Simulation summary

Within PBEsol (partly with r²SCAN force constants) + T-matrix and Boltzmann transport, a substitutional Hf impurity at the Si site (HfSi) in 3C-SiC (charge state q = 0) (remark: the same calculation in r2SCAN missed its lab check; from a small supercell, whose images affect the defect strongly) is found to have a defect concentration giving ΔκL/κL,0 = −10% at room temperature of 1.4e+18 per cm³ and a defect concentration giving ΔκL/κL,0 = −50% at room temperature of 3.6e+19 per cm³.